GGA-PBE predicts that IrCo5 (space group Amm2) has a near-EF spin polarization of -27.76 % and a largest on-site spin moment of 1.766 μ_B.

RPBE predicts that La2MoN2O2 (space group P-6m2, hexagonal) (remark: doubtful) has a near-EF spin polarization of -30.46 % and a largest on-site spin moment of 0.601 μ_B.

GGA-PBE predicts that cubic Laves phase LuCo2 (space group Fd-3m) has a near-EF spin polarization of -62.51 % and a largest on-site spin moment of 1.177 μ_B.

GGA-PBEsol gives Ca2HfVO6 (space group P4/mmm, tetragonal) (same cell size and shape as Ca2TiVO6) a near-EF spin polarization of 73.07 %.

GGA-PBE gives Fe5ZnO8 (space group F-43m, cubic) (uniaxially strained by -2.4% along [110]) a near-EF spin polarization of -39.17 %, a largest on-site spin moment of 3.821 μ_B, an energy relative to the unstrained structure of 3.346 meV atom⁻¹ and a longitudinal stress in uniaxial tension (+) or compression (−) of -3.968 GPa.

In experiments on unstrained Fe2O3 (α, corundum, R-3c), the ordered moment is 5 μB (for Fe, approximate, neutron diffraction). GGA-PBEsol gives Fe2O3 (space group R-3c, rhombohedral) ((0001) biaxial strain, ε∥ = +3%, ε⊥ = 0) a near-EF spin polarization of -92.43 %, a largest on-site spin moment of 0.954 μ_B and a mean in-plane stress (negative in compression) of 16.31 GPa.

GGA-PBEsol predicts that CaCu5-type LaNi5 (+1.5% isotropic strain within the (11-20) plane) has a near-EF spin polarization of -26.85 %, a largest on-site spin moment of 0.323 μ_B, an energy relative to the unstrained structure of 4.313 meV atom⁻¹ and a mean in-plane stress (negative in compression) of 3.513 GPa.

DFT-LDA gives EuAl4 (space group I4/mmm) (remark: doubtful) a near-EF spin polarization of 28.08 %.